Calculated properties

Calculations on the band of the Si-O stretch of OH bonded to Si (mixed with the bend of OH bonded to Si; motion of the slab's own bonds; the 2nd highest in wavenumber of 3 such; 3 modes per cell) at the reacting site after the step O-H* + SiPh(OMe)3 → O-SiPh(OMe)2* + MeOH on α-cristobalite SiO2(101) slab bearing 4.9 single silanols (≡Si-OH) per square nanometer of surface (1.6 nm² cell) with rev-vdW-DF2 (remark: such values missed their lab check in r2SCAN+rVV10; the product may have lower forms) yield an intensity-weighted band centre (harmonic) of 936 cm^-1.